Calculated properties

compound, space group, system, functional, remark, surface energy [J/m²]
ordered CdS0.2Te0.8 (100), Imm2, 9.0 Å film, MACE-MPA-0 (machine-learned potential), -, 0.17
BaMoSbO6 (11-20), P312, 5.4 Å film, GGA-PBEsol, -, 0.53
Al5PAsSb3 (100), Imm2, 8.4 Å film, r2SCAN+D3(BJ), doubtful: it includes the strain energy of another functional's geometry, 0.82
PdCuZnAl (110), P4mm, 10.7 Å film, HISS, doubtful: it includes the strain energy of another functional's geometry, 1.33
Sc4InBiN2 (11-20), P-6m2, 6.6 Å film, DFT-LDA, doubtful: it includes the strain energy of another functional's geometry, 1.49
Sc4RhPd2Ag (10-10), R-3m, 6.7 Å film, GGA-PBEsol, -, 1.54
CaY3Bi4 (110), P2/c, 11.2 Å film, HSE06 hybrid DFT, doubtful: it includes the strain energy of another functional's geometry, 0.72
Pu2Ni2In, P4/mbm, "(100) surface, 7.1 Å film", HSE06 hybrid DFT, not the ground state; doubtful: it includes the strain energy of another functional's geometry, 1.17
Ca2YZn3 (110), P4/mmm, 7.6 Å film, r2SCAN+SOC, doubtful: it includes the strain energy of another functional's geometry, 0.90
TiCo6Al5 (010), Cmmm, 12.0 Å film, r2SCAN meta-GGA, -, 2.18
Hf3NbCN2 (010), Imm2, 11.3 Å film, r2SCAN meta-GGA, -, 1.59
rock-salt tin arsenide (110), Fm-3m, 8.1 Å film, GGA-PBEsol, -, 0.59
InAl2P2Sb (100), I-4m2, 4.1 Å film, HSE06 hybrid DFT, -, 0.56
BaIn4Sb2 (010), C2/m, 12.7 Å film, HISS, doubtful: it includes the strain energy of another functional's geometry, 0.38
CdZn3S2Se2 (010), Cm, 9.9 Å film, Stillinger-Weber (force field), -, 0.98
Au2Al (001), I41/amd, 11.4 Å film, GGA-PBEsol, doubtful, 0.67
Zn2SnSiAs4, I-42m, "(100) surface, 8.5 Å film", r2SCAN meta-GGA, -, 0.86
L21 YCu2In (110), -, 9.2 Å film, r2SCAN+SOC, doubtful: it includes the strain energy of another functional's geometry, 1.29
Sr3Ti2O6, I4/mmm, "(101) surface, 3.8 Å film", PET-OMat-S (machine-learned potential), -, 0.67
NiCu (001), C2/m, 3.8 Å film, DFT-LDA, doubtful: it includes the strain energy of another functional's geometry, 2.62
BaIrAs2 (001), Cmcm, 4.5 Å film, r2SCAN+D3(BJ), -, 0.75
TiPdIn (10-10), P-62m, 17.6 Å film, HSE06 hybrid DFT, doubtful: it includes the strain energy of another functional's geometry, 1.49
LiAuP2 (010), C2/m, 14.5 Å film, GGA-PBEsol, -, 0.88
KSrBi (10-10), P63/mmc, 5.1 Å film, MACE-MPA-0 (machine-learned potential), -, 0.61
AuAgIn (110), I4mm, 9.0 Å film, DFT-LDA, doubtful: it includes the strain energy of another functional's geometry, 1.01
SrMgGaGe2 (100), I-4m2, 6.5 Å film, r2SCAN meta-GGA, doubtful: it includes the strain energy of another functional's geometry, 0.82
NaO2Cl (100), C2/c, 8.7 Å film, GGA-PBEsol, -, 0.19
Au2Sn3 (10-10), R-3c, 8.4 Å film, HISS, doubtful: it includes the strain energy of another functional's geometry, 0.46
Cu2Sb3 (10-11), R-3c, 11.2 Å film, DFT-LDA, -, 0.86
HfAg, P4/nmm, "(001) surface, 13.1 Å film", rev-vdW-DF2, -, 2.91
Ga6P5As (10-10), P31m, 17.4 Å film, GGA-PBEsol, -, 0.78
ordered ZnSe0.4Te0.6 (100), Imm2, 4.2 Å film, SevenNet-l3i5 (machine-learned potential), -, 0.19